We ran r²SCAN+rVV10 on Na5RbI6 [C2/m] and found that its mean net atomic charge of Rb from Bader analysis is 0.80 e, its mean net atomic charge of Na from Bader analysis is 0.87 e and its mean net atomic charge of I from Bader analysis is -0.86 e.
We ran r²SCAN+U on A-phase vanadium dioxide [P4/ncc] and found that its mean net atomic charge of V from Bader analysis is 2.18 e and its mean net atomic charge of O from Bader analysis is -1.09 e.
When Pd5MnSb [P4/mmm] is calculated with r²SCAN, the mean net atomic charge of Mn from Bader analysis is 0.97 e, the mean net atomic charge of Pd from Bader analysis is -0.32 e and the mean net atomic charge of Sb from Bader analysis is 0.65 e.
We ran r²SCAN on titanium oxyfluoride [P4/mmm] and found that its mean net atomic charge of Ti from Bader analysis is 2.47 e, its mean net atomic charge of O from Bader analysis is -1.05 e and its mean net atomic charge of F from Bader analysis is -0.71 e.
We ran r²SCAN+U on K2MgCrF6 [I4/mmm] and found that its mean net atomic charge of K from Bader analysis is 0.89 e, its mean net atomic charge of Mg from Bader analysis is 1.79 e, its mean net atomic charge of Cr from Bader analysis is 1.59 e and its mean net atomic charge of F from Bader analysis is -0.86 e.
When V3CrMg2O8 [R-3] is calculated with r²SCAN+U, the mean net atomic charge of Mg from Bader analysis is 1.75 e, the mean net atomic charge of Cr from Bader analysis is 1.85 e, the mean net atomic charge of V from Bader analysis is 1.93 e and the mean net atomic charge of O from Bader analysis is -1.39 e.
We ran r²SCAN+rVV10 on CuPt-ordered In2AsP [R3m] and found that its mean net atomic charge of In from Bader analysis is 0.90 e, its mean net atomic charge of As from Bader analysis is -0.85 e and its mean net atomic charge of P from Bader analysis is -0.95 e.
We ran r²SCAN on GaRbSiO4 [P31c] and found that its mean net atomic charge of Rb from Bader analysis is 0.88 e, its mean net atomic charge of Ga from Bader analysis is 2.02 e, its mean net atomic charge of Si from Bader analysis is 3.33 e and its mean net atomic charge of O from Bader analysis is -1.56 e.